At the rev-vdW-DF2 level, the band of the Ga-O stretch of OH bonded to Ga (the lower in wavenumber of 2 such; one mode per cell) at the reacting site after the step O-ZrCl3* + H2O → O-ZrCl2(OH)* + HCl (earlier: ZrCl4 binds at O-H and loses Cl as HCl) on amorphous InGaZnO4 with 6.9 OH/nm² (lateral cell size 1.2 nm²) (remark: one small patch, and a learned potential made the glass; other bonds also changed, which the equation doesn't show; the product may have lower forms) shows a mean internuclear distance r of the bonds taking part in the stretch of 1.830 Å.